Computed values

[GGA-PBEsol] Ca₉Bi₃N₂ (space group P3̄m1), neutral interstitial C atom, supercell size: 28 atoms, reference: pure elements: energy of formation = -0.33 eV
[MS-B86bl] Li₃VOF₅ (space group P1), neutral vacant Li site (site 2 of 3), supercell size: 30 atoms, reference: pure elements (remark: doubtful: it includes the strain energy of another functional's geometry): energy of formation = 3.73 eV
[r²SCAN] Be₃CdZn₃S₇ (space group R3m), neutral interstitial Li atom, supercell size: 42 atoms, reference: pure elements: energy of formation = 0.74 eV
[optPBE-vdW] Ti₆MoCu (space group I4/mmm), neutral vacant Mo site, supercell size: 32 atoms, reference: pure elements (remark: doubtful: it includes the strain energy of another functional's geometry): energy of formation = 1.13 eV
[DFT-LDA] SnGe₄Si (space group Pm), neutral Si antisite on the Sn site (next to 4 Ge), supercell size: 24 atoms, reference: pure elements (remark: doubtful: it includes the strain energy of another functional's geometry): energy of formation = 0.06 eV
[GGA-PBEsol] Mg₂ZrPt₃ (space group P4/mmm), neutral vacant Pt site (next to 4 Mg, 4 Pt and 4 Zr), supercell size: 24 atoms, reference: pure elements: energy of formation = 2.50 eV
[HSE] Y₂NiAl₄Si₂ (space group I4/mmm), neutral Ni antisite on the Si site, supercell size: 36 atoms, reference: pure elements (remark: doubtful: it includes the strain energy of another functional's geometry): energy of formation = 0.05 eV
[vdW-DF-cx] CrN₂ (space group P6₃/mmc), neutral interstitial O atom, 54-atom simulation cell, N-rich chemical potentials (remark: doubtful: it includes the strain energy of another functional's geometry): energy of formation = 5.23 eV